DFT results

| Crystal | System | Functional | Remark | Result |
|---|---|---|---|---|
| a-InGaZnO (In:Ga:Zn = 3:1:1) | Zn atom (neighbours O at 1.90, 1.91 and 1.94 Å; nearest metal In at 2.97 Å; 3.68 Å from the defect) at interstitial H (charge +1; as a hydroxyl; nearest metals Ga at 2.4 Å, In at 2.6 Å, In at 2.7 Å, Zn at 2.8 Å and In at 3.0 Å) | LAK on r2SCAN geometries | such values missed their lab check; a learned potential made the glass | ⁶⁷Zn C_Q 49.1 MHz; asymmetry parameter η of the electric field gradient tensor 0.16 |
| a-InGaZnO (In:Ga:Zn = 5:1:6) | Zn atom (bonded to 4 O; 3.75 Å from the defect) at an O vacancy with one H 3.2 Å away (charge -1; as H on metal; the missing O was bonded to 1 In, 1 Ga and 1 Zn; the metals nearest to the vacant site are In at 1.7 Å, In at 2.0 Å, In at 2.3 Å, Zn at 2.3 Å and Zn at 3.7 Å) | HSE06 on r2SCAN geometries | such values missed their lab check; a learned potential made the glass; the structure isn't a minimum in HSE06; metals trap two of the electrons, and in HSE06 such forms are almost never as stable as charge +1 | ⁶⁷Zn C_Q -15.5 MHz |
| amorphous oxide of In and Zn in the atomic ratio 1:2 | Zn atom (bonded to 4 O; 2.45 Å from the defect) at interstitial H (charge -1; as a hydroxyl; nearest metals In at 2.4 Å, Zn at 2.5 Å, Zn at 2.5 Å, In at 2.6 Å and Zn at 3.4 Å) | r2SCAN | such values missed their lab check; a learned potential made the glass; it may ionize in a larger cell; metals trap two of the electrons, and in HSE06 such forms are almost never as stable as charge +1 | ⁶⁷Zn C_Q -16.3 MHz; asymmetry parameter η of the electric field gradient tensor 0.28 |
| amorphous oxide of Ga and Zn in the atomic ratio 1:2 | Zn atom (neighbours O at 1.92, 2.01 and 2.02 Å; H at 1.60 Å; nearest metal Zn at 2.80 Å; 1.6 Å from the defect) at interstitial H (charge -1; as H on metal; nearest metals Zn at 1.6 Å, Zn at 1.7 Å, Ga at 2.7 Å, Zn at 3.0 Å and Ga at 3.5 Å) | LAK on r2SCAN geometries | such values missed their lab check; a learned potential made the glass; usually not the lowest form at this charge; includes a lasting rearrangement of the glass | ⁶⁷Zn C_Q -17.8 MHz; asymmetry parameter η of the electric field gradient tensor 0.30 |
| amorphous oxide of Ga and Zn in the atomic ratio 2:1 | Zn atom (bonded to 4 O at 1.94 to 2.10 Å), defect-free, melt-quenched sample 5 | r2SCAN | such values missed their lab check; a learned potential made the glass | ⁶⁷Zn C_Q 34.1 MHz; asymmetry parameter η of the electric field gradient tensor 0.46 |
| a-InGaZnO (In:Ga:Zn = 1:3:6) | Zn atom (bonded to 4 O; 2.75 Å from the defect) at an O vacancy (charge 0; the missing O was bonded to 1 In, 1 Ga and 2 Zn; nearest metals Zn at 1.6 Å, Zn at 1.7 Å, In at 2.2 Å, Ga at 2.4 Å and Zn at 2.8 Å) | r2SCAN | such values missed their lab check; a learned potential made the glass | ⁶⁷Zn C_Q 28.8 MHz; asymmetry parameter η of the electric field gradient tensor 0.28 |
| amorphous oxide of In and Zn in the atomic ratio 1:1 | Zn atom (bonded to 4 O at 1.86 to 2.02 Å), defect-free, melt-quenched sample 7 | HSE06 on r2SCAN geometries | such values missed their lab check; a learned potential made the glass | ⁶⁷Zn C_Q 26.1 MHz |
| amorphous In-Ga-Zn oxide (In:Ga:Zn = 2:1:1) | Zn atom (bonded to 4 O; 2.62 Å from the defect) at interstitial H (charge -1; as a hydroxyl; nearest metals Zn at 2.6 Å, In at 2.7 Å, In at 3.0 Å, In at 3.1 Å and In at 3.1 Å) | HSE06 on r2SCAN geometries | such values missed their lab check; a learned potential made the glass; metals trap two of the electrons, and in HSE06 such forms are almost never as stable as charge +1; includes a lasting rearrangement of the glass | ⁶⁷Zn C_Q 18.5 MHz |